DFT results

With DFT (r2SCAN), we obtain for Ba3CeAl2O8 in P-3m1 a per-atom electron population of the occupied Al(3p) states of 0.8, an aluminum 3p band centre (filled states only, valence band top at zero) of -2.81 eV, a per-atom electron population of the occupied O(2p) states of 5.1 and an oxygen 2p band centre (filled states only, valence band top at zero) of -1.94 eV.
Calculations on D019 Co3Pt in P63/mmc with DFT (r2SCAN) yield a per-atom electron population of the occupied Co(3d) states of 7.7, an E<sub>F</sub>-referenced center of mass of the occupied Co 3d partial DOS of -2.71 eV, a per-atom electron population of the occupied Pt(5d) states of 9.1 and an E<sub>F</sub>-referenced center of mass of the occupied Pt 5d partial DOS of -3.89 eV.
With DFT (r2SCAN), we obtain for KRaY(BO3)2 in R3m a per-atom electron population of the occupied K(3p) states of 6.0, a potassium 3p band centre (filled states only, valence band top at zero) of -12.34 eV, a per-atom electron population of the occupied Y(4d) states of 1.2, an yttrium 4d band centre (filled states only, valence band top at zero) of -3.43 eV, a per-atom electron population of the occupied B(2p) states of 1.1 and a boron 2p band centre (filled states only, valence band top at zero) of -4.32 eV.
With DFT (r2SCAN), we obtain for Sc<sub>4</sub>SiN<sub>2</sub>S in P-6m2, No. 187 a per-atom electron population of the occupied Sc(3d) states of 1.7, an E<sub>F</sub>-referenced center of mass of the occupied Sc 3d partial DOS of -3.15 eV, a per-atom electron population of the occupied Si(3p) states of 3.0, an E<sub>F</sub>-referenced center of mass of the occupied Si 3p partial DOS of -2.51 eV, a per-atom electron population of the occupied N(2p) states of 4.2 and an E<sub>F</sub>-referenced center of mass of the occupied N 2p partial DOS of -4.23 eV.
Calculations on BiRhO<sub>3</sub> in C2/m, No. 12 with DFT (r2SCAN) yield a per-atom electron population of the occupied Bi(6s) states of 1.7, a bismuth 6s band centre (filled states only, valence band top at zero) of -9.73 eV, a per-atom electron population of the occupied Bi(6p) states of 1.4, a bismuth 6p band centre (filled states only, valence band top at zero) of -4.87 eV, a per-atom electron population of the occupied Rh(4d) states of 7.3 and a rhodium 4d band centre (filled states only, valence band top at zero) of -2.72 eV.
Calculations on K<sub>3</sub>Na<sub>3</sub>SrI<sub>8</sub> in R-3m, No. 166 with r2SCAN+rVV10 yield a per-atom electron population of the occupied K(3p) states of 6.0, a potassium 3p band centre (filled states only, valence band top at zero) of -12.44 eV, a per-atom electron population of the occupied I(5p) states of 5.7 and an iodine 5p band centre (filled states only, valence band top at zero) of -0.82 eV.
Calculations on LuRh4B4 in I41/acd with DFT (r2SCAN) yield a per-atom electron population of the occupied B(2p) states of 2.4 and an E<sub>F</sub>-referenced center of mass of the occupied B 2p partial DOS of -5.05 eV.
With DFT (r2SCAN), we obtain for GdAuAl4Ge2 in R-3m a per-atom electron population of the occupied Al(3p) states of 2.0, an E<sub>F</sub>-referenced center of mass of the occupied Al 3p partial DOS of -4.55 eV, a per-atom electron population of the occupied Ge(4s) states of 1.3, an E<sub>F</sub>-referenced center of mass of the occupied Ge 4s partial DOS of -9.40 eV, a per-atom electron population of the occupied Ge(4p) states of 3.2 and an E<sub>F</sub>-referenced center of mass of the occupied Ge 4p partial DOS of -3.37 eV.
Calculations on CsHgBr<sub>2</sub> in I-42m, No. 121 with r2SCAN+rVV10 yield a per-atom electron population of the occupied Cs(5p) states of 6.0, a cesium 5p band centre (filled states only, valence band top at zero) of -7.64 eV, a per-atom electron population of the occupied Hg(5d) states of 10, a mercury 5d band centre (filled states only, valence band top at zero) of -6.25 eV, a per-atom electron population of the occupied Br(4p) states of 5.7 and a bromine 4p band centre (filled states only, valence band top at zero) of -2.03 eV.
Calculations on Ag<sub>5</sub>Ga<sub>4</sub>Sn in C2/m, No. 12 with DFT (r2SCAN) yield a per-atom electron population of the occupied Ag(4d) states of 9.8, an E<sub>F</sub>-referenced center of mass of the occupied Ag 4d partial DOS of -5.22 eV, a per-atom electron population of the occupied Ga(4s) states of 1.4, an E<sub>F</sub>-referenced center of mass of the occupied Ga 4s partial DOS of -5.88 eV, a per-atom electron population of the occupied Ga(4p) states of 2.2 and an E<sub>F</sub>-referenced center of mass of the occupied Ga 4p partial DOS of -3.74 eV.
With DFT (r2SCAN), we obtain for Sc<sub>3</sub>ZrZn<sub>2</sub> in P4/mmm, No. 123 a per-atom electron population of the occupied Sc(3d) states of 2.0, an E<sub>F</sub>-referenced center of mass of the occupied Sc 3d partial DOS of -1.30 eV, a per-atom electron population of the occupied Zr(4d) states of 3.2, an E<sub>F</sub>-referenced center of mass of the occupied Zr 4d partial DOS of -1.00 eV, a per-atom electron population of the occupied Zn(3d) states of 9.9 and an E<sub>F</sub>-referenced center of mass of the occupied Zn 3d partial DOS of -7.21 eV.
With DFT (r2SCAN), we obtain for YMg<sub>14</sub>Cu in Amm2, No. 38 a per-atom electron population of the occupied Y(4d) states of 3.0, an E<sub>F</sub>-referenced center of mass of the occupied Y 4d partial DOS of -1.34 eV, a per-atom electron population of the occupied Cu(3d) states of 9.8 and an E<sub>F</sub>-referenced center of mass of the occupied Cu 3d partial DOS of -2.89 eV.
With DFT (r2SCAN), we obtain for Y<sub>2</sub>Cu<sub>2</sub>B<sub>2</sub>CN in P4mm, No. 99 a per-atom electron population of the occupied Y(4d) states of 1.7, an E<sub>F</sub>-referenced center of mass of the occupied Y 4d partial DOS of -3.40 eV, a per-atom electron population of the occupied Cu(3d) states of 9.6, an E<sub>F</sub>-referenced center of mass of the occupied Cu 3d partial DOS of -3.71 eV, a per-atom electron population of the occupied B(2p) states of 2.4 and an E<sub>F</sub>-referenced center of mass of the occupied B 2p partial DOS of -4.36 eV.
With DFT (r2SCAN), we obtain for Ba2Au6ZnGa in R-3m a per-atom electron population of the occupied Ga(4s) states of 1.4, an E<sub>F</sub>-referenced center of mass of the occupied Ga 4s partial DOS of -7.33 eV, a per-atom electron population of the occupied Ga(4p) states of 2.9 and an E<sub>F</sub>-referenced center of mass of the occupied Ga 4p partial DOS of -3.48 eV.
Calculations on C<sub>15</sub>H<sub>16</sub>N<sub>4</sub>O in P-1, No. 2 with r2SCAN+rVV10 yield a per-atom electron population of the occupied C(2p) states of 2.8, a carbon 2p band centre (filled states only, valence band top at zero) of -4.76 eV, a per-atom electron population of the occupied H(1s) states of 0.7, a hydrogen 1s band centre (filled states only, valence band top at zero) of -5.17 eV, a per-atom electron population of the occupied O(2p) states of 4.7 and an oxygen 2p band centre (filled states only, valence band top at zero) of -3.33 eV.
Calculations on Cu3TaTeSe2S in Cm with DFT (r2SCAN) yield a per-atom electron population of the occupied Te(5p) states of 4.4, a tellurium 5p band centre (filled states only, valence band top at zero) of -2.77 eV, a per-atom electron population of the occupied Se(4p) states of 4.6, a selenium 4p band centre (filled states only, valence band top at zero) of -3.43 eV, a per-atom electron population of the occupied S(3p) states of 4.6 and a sulfur 3p band centre (filled states only, valence band top at zero) of -4.02 eV.
With r2SCAN+rVV10, we obtain for Tl<sub>2</sub>GeTe<sub>3</sub> in Pnma, No. 62 a per-atom electron population of the occupied Tl(6s) states of 1.9, a thallium 6s band centre (filled states only, valence band top at zero) of -4.99 eV, a per-atom electron population of the occupied Tl(6p) states of 1.2, a per-atom electron population of the occupied Ge(4s) states of 1.5, a germanium 4s band centre (filled states only, valence band top at zero) of -9.20 eV and a per-atom electron population of the occupied Ge(4p) states of 2.4.
Calculations on ZrNbMoIr in F-43m with DFT (r2SCAN) yield a per-atom electron population of the occupied Zr(4d) states of 3.0, an E<sub>F</sub>-referenced center of mass of the occupied Zr 4d partial DOS of -3.03 eV, a per-atom electron population of the occupied Nb(4d) states of 4.1, an E<sub>F</sub>-referenced center of mass of the occupied Nb 4d partial DOS of -2.97 eV, a per-atom electron population of the occupied Mo(4d) states of 5.5 and an E<sub>F</sub>-referenced center of mass of the occupied Mo 4d partial DOS of -2.19 eV.
Calculations on Cu<sub>3</sub>Co<sub>3</sub>Te<sub>2</sub>O<sub>16</sub> in P1, No. 1 with r2SCAN+U yield a per-atom electron population of the occupied Te(5p) states of 1.2, a tellurium 5p band centre (filled states only, valence band top at zero) of -6.17 eV, a per-atom electron population of the occupied O(2p) states of 4.9 and an oxygen 2p band centre (filled states only, valence band top at zero) of -3.42 eV.
Calculations on Sc<sub>4</sub>MgGe<sub>4</sub> in Pnma, No. 62 with DFT (r2SCAN) yield a per-atom electron population of the occupied Sc(3d) states of 1.9, an E<sub>F</sub>-referenced center of mass of the occupied Sc 3d partial DOS of -2.03 eV, a per-atom electron population of the occupied Ge(4s) states of 1.4, an E<sub>F</sub>-referenced center of mass of the occupied Ge 4s partial DOS of -8.99 eV, a per-atom electron population of the occupied Ge(4p) states of 3.4 and an E<sub>F</sub>-referenced center of mass of the occupied Ge 4p partial DOS of -2.88 eV.
With DFT (r2SCAN), we obtain for Sr2ScAlO5 in Ima2 a per-atom electron population of the occupied Sc(3d) states of 1.2, a scandium 3d band centre (filled states only, valence band top at zero) of -2.32 eV, a per-atom electron population of the occupied Al(3p) states of 0.8, an aluminum 3p band centre (filled states only, valence band top at zero) of -3.39 eV, a per-atom electron population of the occupied O(2p) states of 5.2 and an oxygen 2p band centre (filled states only, valence band top at zero) of -2.03 eV.
Calculations on Tl<sub>2</sub>DyInI<sub>6</sub> in R3, No. 146 with r2SCAN+rVV10 yield a per-atom electron population of the occupied Tl(6s) states of 2.0, a thallium 6s band centre (filled states only, valence band top at zero) of -4.49 eV, a per-atom electron population of the occupied Tl(6p) states of 0.9, a per-atom electron population of the occupied Dy(5d) states of 1.8, a per-atom electron population of the occupied In(5s) states of 1.9 and an indium 5s band centre (filled states only, valence band top at zero) of -2.72 eV.
With DFT (r2SCAN), we obtain for Ti2Ni2Rh in P4/mbm a per-atom electron population of the occupied Ti(3d) states of 2.9, an E<sub>F</sub>-referenced center of mass of the occupied Ti 3d partial DOS of -2.24 eV, a per-atom electron population of the occupied Ni(3d) states of 8.8, an E<sub>F</sub>-referenced center of mass of the occupied Ni 3d partial DOS of -2.47 eV, a per-atom electron population of the occupied Rh(4d) states of 8.4 and an E<sub>F</sub>-referenced center of mass of the occupied Rh 4d partial DOS of -2.41 eV.
Calculations on CsPuO<sub>2</sub>(CO<sub>3</sub>) in P6<sub>3</sub>/mmc, No. 194 with r2SCAN+U yield a per-atom electron population of the occupied C(2p) states of 1.4, a carbon 2p band centre (filled states only, valence band top at zero) of -6.69 eV, a per-atom electron population of the occupied O(2p) states of 4.5 and an oxygen 2p band centre (filled states only, valence band top at zero) of -3.42 eV.